crystal	symmetry	case	theory	remark	surface energy per unit area [J/m2]
Sc3Pd2Ni	P-3m1	(10-10) surface, 11.8 Å film	GGA-PBEsol	-	1.54
FeSi	Pm-3m	(110) surface, 5.8 Å film	HISS	doubtful: it includes the strain energy of another functional's geometry	2.50
Ta4Mn	I4/m	(101) surface, 8.6 Å film	GGA-PBEsol	-	3.18
Nb₈Ta₃	C2/m	(001) surface, d_slab = 12.4 Å	r²SCAN	-	2.66
Zn₄AuPt₃	P4/mmm	(110) surface, d_slab = 10.1 Å	GGA-PBEsol	-	1.68
MgZn2N2	P-3m1	(11-20) surface, 9.9 Å film	r²SCAN	-	1.68
OsSbTe	P21/c	(010) surface, 9.8 Å film	GGA-PBEsol	-	1.24
YAsS	Pnma	(010) surface, d_slab = 5.7 Å	SCAN+rVV10	doubtful: it includes the strain energy of another functional's geometry	1.59
TlThTe₂Br	P2₁/m	(100) surface, d_slab = 9.1 Å	HSE	-	0.05
GaCu₂PtSc₄	R3̄m	(101̄0) surface, d_slab = 5.3 Å	HSE	doubtful: it includes the strain energy of another functional's geometry	1.56
WTaN	P4/nmm	(100) surface, d_slab = 6.1 Å	HSE	doubtful: it includes the strain energy of another functional's geometry	3.69
Sc₄C₂F	R3̄m	(112̄0) surface, d_slab = 8.2 Å	HISS	doubtful: it includes the strain energy of another functional's geometry	1.78
NiPd₂	I4/mmm	(100) surface, d_slab = 5.4 Å	MEAM (force field)	-	1.65
NbYN₂O	Pmc2₁	(010) surface, d_slab = 18.5 Å	HSE	-	0.86
Nb₂TaC₃	P4/nmm	(100) surface, d_slab = 9.4 Å	optB88-vdW	doubtful: it includes the strain energy of another functional's geometry	3.38
Cu₂Ag₇	P1̄	(001) surface, d_slab = 12.0 Å	LDA	doubtful: it includes the strain energy of another functional's geometry	1.70
USbTe	P4/nmm	(100) surface, d_slab = 8.5 Å	r²SCAN	doubtful: it includes the strain energy of another functional's geometry	0.78
CuPd₂Pt	Cmcm	(010) surface, d_slab = 7.7 Å	r²SCAN+rVV10	doubtful: it includes the strain energy of another functional's geometry	2.10
InTa₃	P4/mmm	(110) surface, d_slab = 4.8 Å	r²SCAN	-	1.96
SiN₂	Pa3̄	(110) surface, d_slab = 7.9 Å	GGA-PBEsol	-	4.67
CdZrF₆ (cadmium hexafluorozirconate)	Fm3̄m	(001) surface, d_slab = 12.7 Å	MACE-MPA-0+D3(BJ) (machine-learned potential)	-	0.42
Mo₄NbTa₂Ti	R3̄m	(112̄0) surface, d_slab = 9.0 Å	MACE-MPA-0 (machine-learned potential)	-	2.55
Ru₃NbTaTi	P4mm	(110) surface, d_slab = 8.6 Å	HSE	doubtful: it includes the strain energy of another functional's geometry	2.64
HfTa₄C₅ (tetratantalum hafnium pentacarbide)	I4/m	(001) surface, d_slab = 8.9 Å	GGA-PBEsol	-	1.82